Task: estimate the r2SCAN meta-GGA result for K$_{2}$Li$_{2}$SeTe (space group #99) (+1.2% uniaxial strain along [110]) (remark: without LO-TO splitting).
Answer: highest zone-center phonon frequency 347 cm-1

Task: estimate the DFT (PBEsol) result for In$_{4}$Al$_{3}$P$_{2}$Sb$_{5}$ (space group #160) (remark: without LO-TO splitting).
Answer: highest zone-center phonon frequency 408 cm-1

Q: What does r2SCAN meta-GGA give for CaAlF$_{6}$ (space group #225) (+0.75% uniaxial strain along [111]) (remark: without LO-TO splitting)?
A: The highest zone-center phonon frequency is 599 cm-1.

Task: estimate the HSE06 hybrid DFT result for ScZrRhCu (space group #216) (at 6 GPa) (remark: without LO-TO splitting).
Answer: highest zone-center phonon frequency 248 cm-1

Task: estimate the r2SCAN meta-GGA result for zinc-blende beryllium oxide (remark: without LO-TO splitting).
Answer: highest zone-center phonon frequency 701 cm-1
When BeO (bromellite, P63mc) is measured, the highest zone-centre phonon is 1097 cm⁻¹ (Raman).

Task: estimate the DFT (PBEsol) result for MgSc$_{2}$Pd$_{3}$ (space group #123) (at 2.5 GPa) (remark: without LO-TO splitting).
Answer: highest zone-center phonon frequency 296 cm-1

Task: estimate the DFT (PBEsol) result for CrB-type niobium monoboride (+1.6% biaxial strain in the (001) plane) (remark: without LO-TO splitting).
Answer: highest zone-center phonon frequency 643 cm-1

Q: What does rev-vdW-DF2 give for Ga$_{3}$BN$_{2}$P$_{2}$ (space group #115) (remark: without LO-TO splitting)?
A: The highest zone-center phonon frequency is 695 cm-1.

Task: estimate the SevenNet-0 (machine-learned potential) result for Zn3Al (space group C2/m) (+2% biaxial strain in the (010) plane) (remark: without LO-TO splitting).
Answer: highest zone-center phonon frequency 187 cm-1

Q: What does PET-OMat-S (machine-learned potential) give for RuRhGa2 (space group P4/mmm) (remark: without LO-TO splitting)?
A: The highest zone-center phonon frequency is 244 cm-1.

Q: What does DFT (PBEsol) give for NaCd$_{2}$AlS$_{4}$ (space group #121) (on the lattice of AgCd2AlS4) (remark: without LO-TO splitting)?
A: The highest zone-center phonon frequency is 446 cm-1.

Q: What does HSE06 hybrid DFT give for BeHgZn3S5 (space group R3m) (remark: without LO-TO splitting)?
A: The highest zone-center phonon frequency is 605 cm-1.

Task: estimate the DFT (PBEsol) result for AgNi$_{2}$AlO$_{4}$ (space group #121) (+2.4% biaxial strain in the (110) plane) (remark: doubtful: the cells may differ in a second way, such as a distortion that only some of them made, so their differences needn't come from the stated change; without LO-TO splitting).
Answer: highest zone-center phonon frequency 692 cm-1

Q: What does DFT (PBEsol) give for KBa$_{2}$ReO$_{6}$ (space group #225) (remark: without LO-TO splitting)?
A: The highest zone-center phonon frequency is 851 cm-1.

Q: What does DFT (PBEsol) give for In$_{3}$YSb$_{2}$Se$_{6}$ (space group #8) (remark: without LO-TO splitting)?
A: The highest zone-center phonon frequency is 184 cm-1.

Task: estimate the DFT (PBEsol) result for aluminum (space group #191) (remark: without LO-TO splitting).
Answer: highest zone-center phonon frequency 322 cm-1

Q: What does DFT (PBEsol) give for Pb4CdSTe4 (space group R-3m) (+1% uniaxial strain along [1-100]) (remark: without LO-TO splitting)?
A: The highest zone-center phonon frequency is 184 cm-1.

Task: estimate the MACE-MPA-0 (machine-learned potential) result for Hf$_{2}$TiNbN$_{4}$ (space group #156) (remark: without LO-TO splitting).
Answer: highest zone-center phonon frequency 616 cm-1

Task: estimate the HSE06 hybrid DFT result for tetragonal YC2 (space group I4/mmm) (+2% biaxial strain in the (001) plane, other dimensions held) (remark: without LO-TO splitting).
Answer: highest zone-center phonon frequency 1722 cm-1

Q: What does DFT (PBEsol) give for BaAu$_{2}$In (space group #166) (remark: without LO-TO splitting)?
A: The highest zone-center phonon frequency is 147 cm-1.

Task: estimate the r2SCAN meta-GGA result for ordered Ta$_{0.5}$Nb$_{0.5}$Mo$_{4}$ (space group #65) (remark: without LO-TO splitting).
Answer: highest zone-center phonon frequency 270 cm-1

Task: estimate the r2SCAN meta-GGA result for BaAuSi$_{2}$P$_{3}$ (space group #11) (remark: without LO-TO splitting).
Answer: highest zone-center phonon frequency 499 cm-1

Q: What does DFT (PBEsol) give for Ga2SeTe2 (space group Imm2) (+2% biaxial strain in the (001) plane) (remark: without LO-TO splitting)?
A: The highest zone-center phonon frequency is 255 cm-1.

Task: estimate the HISS result for rutile tin dioxide (space group #136) (+1.6% uniaxial strain along [110]) (remark: without LO-TO splitting).
Answer: highest zone-center phonon frequency 801 cm-1
As measured, unstrained SnO2 (rutile, P42/mnm) has a highest zone-centre phonon of 777 cm⁻¹ (single crystal, B2g mode).